Calculated properties

1. tetragonal CuNa₂KO₂ in I4mm, No. 107, (112) face: DFT (r2SCAN) (remark: may be polar) surface energy per unit area 0.60 J/m²
2. cubic hafnia in Fm3̄m, No. 225, (110) face: DFT (r2SCAN) (remark: perhaps lowered by a distortion) surface energy per unit area 1.38 J/m²
3. monoclinic Zn₁₆PbSi₇O₄₀ in Cm, No. 8, (021) face: DFT (r2SCAN) (remark: may be polar) surface energy per unit area 0.96 J/m²
4. Mg8Tl in C2/m, (33-1) surface: DFT (r2SCAN) surface energy per unit area 0.63 J/m²
5. InSn2As in I-42d, (110) surface: r²SCAN+rVV10 surface energy per unit area 0.65 J/m²
6. cubic LaCa₇F₁₆ in Fm3̄m, No. 225, (110) face: DFT (r2SCAN) (remark: may be polar) surface energy per unit area 0.53 J/m²
7. triclinic SnHgAg₂SeS₃ in P1, No. 1, (001) face: r²SCAN+rVV10 (remark: may be polar) surface energy per unit area 0.47 J/m²
8. tetragonal ZnSiBi₂ in I4̄2d, No. 122, (110) face: DFT (r2SCAN) surface energy per unit area 0.46 J/m²
9. Ni2GaO2(BO3) in Pbam, (101) surface: r²SCAN+U surface energy per unit area 1.38 J/m²
10. Pd6Se in Pnma, (100) surface: DFT (r2SCAN) surface energy per unit area 1.09 J/m²
11. NbMnGe in P-62m, (11-21) surface: DFT (r2SCAN) surface energy per unit area 1.82 J/m²
12. monoclinic InAsTe₃ in Cm, No. 8, (001) face: DFT (r2SCAN) surface energy per unit area 0.08 J/m²
13. cubic Ni₂Zr₄N in Fd3̄m, No. 227, (331) face, spin-restricted: DFT (PBEsol) surface energy per unit area 2.22 J/m²
14. monoclinic Lu₁₁Y₁₂PdO₄₈ in Cm, No. 8, (010) face: DFT (r2SCAN) (remark: perhaps lowered by a distortion) surface energy per unit area 1.46 J/m²
15. cubic BiK₃Te₃ in P2₁3, No. 198, (110) face: DFT (r2SCAN) surface energy per unit area 0.21 J/m²
16. tetragonal RuTa₄ in I4/m, No. 87, (310) face: r²SCAN+rVV10 surface energy per unit area 3.01 J/m²
17. L21 SnPt₂Sc, (110) face: DFT (r2SCAN) surface energy per unit area 1.00 J/m²
18. rhombohedral ScBr (scandium monobromide) in R3̄m, No. 166, (0001) face: r²SCAN+D4 surface energy per unit area 0.10 J/m²
19. tetragonal Ir₄Co in I4/m, No. 87, (112) face: DFT (r2SCAN) surface energy per unit area 3.04 J/m²
20. tetragonal GaHf₂ in I4/mcm, No. 140, (332) face: DFT (r2SCAN) surface energy per unit area 2.04 J/m²
21. Y2Ni4Ga3 in Cmce, (150) surface, no spin: DFT (r2SCAN) surface energy per unit area 1.49 J/m²
22. tetragonal In₂CuLiSe₄ in I4̄, No. 82, (101) face: r²SCAN+rVV10 surface energy per unit area 0.55 J/m²
23. ScW2 in Fd-3m, (210) surface: DFT (r2SCAN) surface energy per unit area 2.70 J/m²
24. orthorhombic CdHg₃Se₄ in Pmn2₁, No. 31, (010) face: r²SCAN+rVV10 surface energy per unit area 0.27 J/m²